Simulation summary

Compound, System, Theory, Remark, ¹⁷O quadrupole coupling constant (C_Q) [MHz], Quadrupolar asymmetry
low-density a-InGaZnO4 (ρ = 5.53 g/cm³), "O atom (bonded to 2 In, 1 Ga and 1 Zn; 3.95 Å from the defect) at an O vacancy (charge 0; the missing O was bonded to 1 In, 1 Ga and 1 Zn; nearest metals Ga at 1.6 Å, In at 1.8 Å, Zn at 1.9 Å, Zn at 3.1 Å and Zn at 3.1 Å)", DFT (r2SCAN), such values missed their lab check; a learned potential made the glass; includes a lasting rearrangement of the glass, -2.59, 0.61